optB88-vdW on rev-vdW-DF2 geometries predicts that an ordered monolayer of the phosphonic acid C11H23O3P (R-PO(OH)2 → RPO3H* + ½ H2, R = undec-10-enyl) on clean Ni(111) single-crystal surface (remark: this kind of calculation missed its lab check) has a molecular areal density of lowest energy per molecule (candidates 3.21, 3.85 and 4.81) of 4.81 molecules/nm².

r²SCAN+rVV10 on rev-vdW-DF2 geometries predicts that an ordered monolayer of the aminosilane C22H49NSi (O-H* + R-SiMe2(NMe2) → O-SiMe2R* + HNMe2, R = octadecyl) on hydroxylated wurtzite ZnO(0001), with 5.6 bridging OH per nm² (remark: this kind of calculation missed its lab check; the polar slab has an unscreened field) has an optimal packing density in terms of energy per molecule, comparing 2.22 and 2.77 of 2.77 molecules/nm².

optB88-vdW on rev-vdW-DF2 geometries gives an ordered monolayer of the phosphonic acid C10H6F17O3P (R-PO(OH)2 → RPO3H* + ½ H2, R = 1H,1H,2H,2H-perfluorodecyl) on bare (110) surface of RuAl (remark: this kind of calculation missed its lab check; r2SCAN+rVV10's magnetism here may be an artefact) a molecular areal density of lowest energy per molecule (candidates 2.28, 2.66 and 3.19) of 3.19 molecules/nm².

optB88-vdW on rev-vdW-DF2 geometries predicts that an ordered monolayer of the silanetriol C12H28O3Si (O-H* + R-Si(OH)3 → O-Si(OH)2R* + H2O, R = dodecyl) on hydroxylated monoclinic HfO2(-111) with 2.3 terminal and 2.3 bridging OH per nm² (remark: this kind of calculation missed its lab check; the silanes aren't cross-linked; at one density or more, protons moved, so the layer isn't quite the equation's product; at one density or more, includes a rearrangement of the surface) has an optimal packing density in terms of energy per molecule, comparing 2.29 and 4.58 of 2.29 molecules/nm².